formula, space group, system, method, result
NaSn2(PO4)3, R-3c, 119Sn Mössbauer spectrum, DFT-r2SCAN, Sn isomer shift δ (vs. CaSnO3 or SnO2) -0.36 mm/s; Sn quadrupole splitting 0.02 mm/s; V_zz(Sn) -0.30 ×10²¹ V/m²; electric field gradient asymmetry η at the tin nucleus 0.00
FeTaSe4, Pmn21, -, DFT-HSE06, computed E_gap 0.0 eV
Mn3CrGe, "Cm, #8", -, DFT-r2SCAN, magnetization M 0.0 μB per atom
lammerite (cupric arsenate), "P2_1/c, #14", -, r²SCAN+U, magnetization M 0.1 μB per atom